CuAu-ordered InAlAs2 (space group P-4m2), Cd on Al's site
functional: r2SCAN+rVV10, against HSE06's band edges
acceptor charge transition level referenced to the VBM: 0.07 eV
distance of the deepest charge transition level from the closer band edge: 0.07 eV